Computed values

DD-RSH-CAM predicts that Ru on Al's site in MgAl2O4 spinel (Fd-3m) has a r<sub>min</sub>(Ru–O), charge state q = -1 of 2.10 Å, a Δr(Ru) from the lattice site, q = -1 of 0.00 Å, a r<sub>min</sub>(Ru–O), charge state q = -2 of 2.16 Å and a Δr(Ru) from the lattice site, q = -2 of 0.00 Å.